Simulation summary

Crystal, Space group, Case, Theory, RPBE reaction energy for formation from the competing phases [meV atom⁻¹]
Mg3PtAg2, P-3m1, compare: mixture, RPBE against the same mixture relaxed again, 2
Ti3S, Cmcm, compare: mixture, RPBE against the same mixture relaxed again, -7
K5Te3, I4/m, compare: mixture, RPBE against the same mixture relaxed again, 37
ZrNb3C4, R-3m, compare: mixture, RPBE against the same mixture relaxed again, 31
olivine-type Mg2SiSe4, -, compare: mixture, RPBE against the same mixture relaxed again, 31